[r²SCAN] rock-salt CaSe (space group Fm-3m): change of the gap with temperature near 300 K at a fixed lattice, with r2SCAN's phonons = -0.303 meV/K